First-principles data

Task: estimate the HISS result for O_i near the a-HfO<sub>2</sub>/a-In<sub>2</sub>O<sub>3</sub> interface (at a depth of 2.5 Å in amorphous HfO<sub>2</sub> from interface 1, bonded to 2 Hf + 1 O for q = +2 and to 3 Hf for q = -2) (remark: one site in one model; includes a wider rearrangement of the stack; the defect moves or rebonds away from this site; not converged with the cell's size; its depth differs with its charge; the same calculation in HSE06 missed its lab check).
Answer: transition level above valence band of amorphous In2O3 (+2/-2) 1.42 eV